the reaction O3* → O2* + O* on Rh(111) precovered with 6.0 O per nm², 1.01 nm² cell
functional: rev-vdW-DF2
remark: this method missed its lab check on clean surfaces' barriers
ETS − E(separately adsorbed products): 2.10 eV
Ea,app (from the gas-phase reactant): -2.22 eV

Si vacancy in the terminating Si layer of B20 RhSi(110), bulk-truncated surface, most stable termination
functional: r2SCAN
remark: not checked against measurements; a lower path may exist
effective attempt frequency ν* (Vineyard) for migration across [001]: 4.4 THz
magnitude of the imaginary frequency at the saddle point, across [001]: 2.9 THz

gas-phase dissociative electron attachment e⁻ + InMe(OiPr) → In(OiPr) + CH3⁻
functional: CCSD(T)//ωB97X-D3(BJ)
remark: not checked against measurements
0 K thermochemical threshold energy: 0.54 eV

α-cristobalite SiO2(101) with 4.9 single silanols per nm², O atom (in C9H24HfN3O3; bonded to 2 O) of the adsorbed product of the step O-Hf(NEtMe)3* + O3 → O-Hf(NEtMe)2(NMeCHMe-OOOH)* (earlier: Hf(NEtMe)4 binds at O-H and loses NEtMe as HNEtMe), coverage 0.61 per nm²
functional: r²SCAN ΔSCF on r²SCAN+rVV10 geometries
remark: its lab check passed, but had no case like this; the product may have lower forms; less sure, as electrons probably drifted into a level that the hole pulls down
O 1s core-level binding energy (CLBE, from the surface's pre-adsorption vacuum level, aligned to one measured peak): 539.97 eV
O 1s core-level shift with respect to the substrate line: 1.99 eV
final-state (screening) contribution to the O 1s binding energy shift from the substrate line: -1.19 eV